Q: What does r²SCAN+D4 give for ordered Al0.75Ga0.25Se2 (space group No. 1)?
A: The calculated E_g is 1.14 eV.

Q: What does HSE06 give for TaZnNi (space group No. 194)?
A: The calculated E_g is 0.00 eV.

Task: estimate the WC result for HfAgZn2 (space group No. 216).
Answer: calculated E_g 0.00 eV

Q: What does HSE06 give for Nb8Cu2AlIn (space group No. 89)?
A: The calculated E_g is 0.00 eV.

Task: estimate the CAM-B3LYP result for KTbS2 (space group No. 166).
Answer: calculated E_g 5.88 eV

Task: estimate the HSE06 result for CaLa2VO6 (space group No. 148).
Answer: calculated E_g 2.85 eV

Q: What does PBEsol+U give for CuSn2GaO4 (space group No. 12) (uniaxially strained by +1% along [001])?
A: The calculated E_g is 1.18 eV.

Task: estimate the MS-PBEl result for CdAlPS (space group No. 160).
Answer: calculated E_g 2.31 eV

Q: What does PBEsol give for Na2LiAs (space group No. 194)?
A: The calculated E_g is 0.45 eV.

Q: What does r2SCAN give for Ta3NbAs4Se4 (space group Pm)?
A: The calculated E_g is 0.00 eV.

Task: estimate the PBEsol+D3(BJ) result for KLiO (space group No. 64) (applied [100]–[010] shear of +2.25%).
Answer: calculated E_g 2.61 eV

Q: What does HSE06 give for MgCdZnS3 (space group P1)?
A: The calculated E_g is 3.29 eV.